Computed values

CaMnCl₆ [No. 148] by PET-OMat-S (machine-learned potential) -> single-crystal elastic constant C44 17.02 GPa, Poisson's ratio (Voigt–Reuss–Hill average) 0.238, vL (polycrystal) 3.645 km s⁻¹, polycrystalline transverse sound velocity 2.138 km s⁻¹, Debye temperature derived from elastic moduli 241.0 K
LiCuSe [No. 194] by DFT-LDA (remark: doubtful: it relaxed to a cell whose proportions differ from the given one's by over 8%) -> single-crystal elastic constant C44 14.82 GPa, Poisson's ratio (Voigt–Reuss–Hill average) 0.355, vL (polycrystal) 3.983 km s⁻¹, polycrystalline transverse sound velocity 1.890 km s⁻¹, Debye temperature derived from elastic moduli 254.2 K
TiBi₂FeO₆ [No. 146] by MACE-MPA-0 (machine-learned potential) -> single-crystal elastic constant C44 25.11 GPa, Poisson's ratio (Voigt–Reuss–Hill average) 0.378, vL (polycrystal) 4.039 km s⁻¹, polycrystalline transverse sound velocity 1.786 km s⁻¹, Debye temperature derived from elastic moduli 253.7 K
MgHgPt₃Si [No. 160] by PET-OMAD-S (machine-learned potential) -> single-crystal elastic constant C44 44.00 GPa, Poisson's ratio (Voigt–Reuss–Hill average) 0.337, vL (polycrystal) 4.189 km s⁻¹, polycrystalline transverse sound velocity 2.079 km s⁻¹, Debye temperature derived from elastic moduli 274.6 K
BaCa₂AlO₄F [No. 140] by SevenNet-0 (machine-learned potential) -> single-crystal elastic constant C44 52.80 GPa, Poisson's ratio (Voigt–Reuss–Hill average) 0.251, vL (polycrystal) 6.248 km s⁻¹, polycrystalline transverse sound velocity 3.601 km s⁻¹, Debye temperature derived from elastic moduli 495.9 K
Ca2TaCo4Si3 [P-4m2], on the lattice of Ca2TaIr4Si3 by SevenNet-0 (machine-learned potential) -> single-crystal elastic constant C44 30.92 GPa, Poisson's ratio (Voigt–Reuss–Hill average) 0.291, vL (polycrystal) 4.173 km s⁻¹, polycrystalline transverse sound velocity 2.264 km s⁻¹, Debye temperature derived from elastic moduli 288.3 K
Ag3TlHfS4 [P-43m] by GGA-PBEsol -> single-crystal elastic constant C44 1.86 GPa, Poisson's ratio (Voigt–Reuss–Hill average) 0.434, vL (polycrystal) 2.888 km s⁻¹
ordered Mg₀.₂₅Hg₀.₇₅S [No. 215] by HSE -> single-crystal elastic constant C44 27.29 GPa, Poisson's ratio (Voigt–Reuss–Hill average) 0.359, vL (polycrystal) 3.665 km s⁻¹, polycrystalline transverse sound velocity 1.718 km s⁻¹, Debye temperature derived from elastic moduli 196.7 K
InGa₃Al₃Sb₇ [No. 160] by GGA-PBEsol -> single-crystal elastic constant C44 24.94 GPa, Poisson's ratio (Voigt–Reuss–Hill average) 0.268, Vickers hardness HV from an empirical formula 4.209 GPa, vL (polycrystal) 4.180 km s⁻¹, polycrystalline transverse sound velocity 2.354 km s⁻¹, Debye temperature derived from elastic moduli 251.9 K
CuTaF₆ [No. 132] by PET-MAD-S 1.6 (machine-learned potential) -> single-crystal elastic constant C44 9.29 GPa, Poisson's ratio (Voigt–Reuss–Hill average) 0.410, vL (polycrystal) 3.408 km s⁻¹, polycrystalline transverse sound velocity 1.329 km s⁻¹, Debye temperature derived from elastic moduli 192.6 K
Au₁₂InSn₂ [No. 87] by PET-OMAD-S (machine-learned potential) -> single-crystal elastic constant C44 20.27 GPa, Poisson's ratio (Voigt–Reuss–Hill average) 0.442, vL (polycrystal) 3.010 km s⁻¹, polycrystalline transverse sound velocity 0.972 km s⁻¹, Debye temperature derived from elastic moduli 125.8 K
Ba₂In₂P₂O [No. 139] by MACE-MPA-0 (machine-learned potential) -> single-crystal elastic constant C44 20.00 GPa, Poisson's ratio (Voigt–Reuss–Hill average) 0.303, vL (polycrystal) 3.989 km s⁻¹, polycrystalline transverse sound velocity 2.121 km s⁻¹, Debye temperature derived from elastic moduli 238.2 K